First-principles data

[RPBE] orthorhombic ZrS₂ (zirconium disulfide) (space group Pca2₁), uniaxial strain ∥ [100]: -1.5%: hole mass (harmonic mean over directions) = 0.439 m_e
[PBE] AlGa3O6 (space group Cm): hole mass (harmonic mean over directions) = 3.443 m_e
[LDA] MgZn2O3 (space group Cm): hole mass (harmonic mean over directions) = 0.677 m_e
[PBE] Ba2ZrTiO6 (space group Pmm2), +1.5% shear strain between [001] and [100] (remark: doubtful: the cells may differ in a second way, such as a distortion that only some of them made, so their differences needn't come from the stated change): hole mass (harmonic mean over directions) = 1.305 m_e, energy relative to the unstrained cell = -5.017 meV/atom, shear stress = 0.706 GPa
[PBEsol] zabuyelite (Li2CO3) (space group C2/c), -2.25% biaxial strain in the (100) plane (remark: doubtful): hole mass (harmonic mean over directions) = 5.143 m_e
[PBE] TlBiBr4 (space group Cmmm): hole mass (harmonic mean over directions) = 0.513 m_e
[PBEsol] rhombohedral ScInAl₂O₆ (space group R3): hole mass (harmonic mean over directions) = 1.706 m_e
[LDA] monoclinic InGa₂AlO₆ (space group Cm), uniaxial strain ∥ [100]: -3%: hole mass (harmonic mean over directions) = 2.744 m_e
[GLLB-SC] monoclinic ZrTi₂GeO₈ (space group P2), +3% [010] uniaxial strain, lateral dimensions fixed (remark: doubtful): hole mass (harmonic mean over directions) = 5.053 m_e
[PBEsol] tetragonal Bi₂O₂S (bismuth oxysulfide) (space group I4/mmm) (remark: doubtful): hole mass (harmonic mean over directions) = 0.754 m_e
[PBEsol] tetragonal TaSbO₅ (space group I4mm) (remark: doubtful): hole mass (harmonic mean over directions) = 1.437 m_e
[PBEsol] trigonal ScGaAl₂N₄ (space group P3m1), (0001) plane strained biaxially by -1.5%: hole mass (harmonic mean over directions) = 0.780 m_e, energy relative to the unstrained cell = 5.970 meV/atom, mean in-plane stress, positive in tension = -5.513 GPa